Calculated properties

* Rb2CaTa2O7 (I4/mmm): HSE06 theoretical least direct gap 4.17 eV, theoretical band gap with spin-orbit coupling 3.58 eV, theoretical least direct gap with spin-orbit coupling 4.08 eV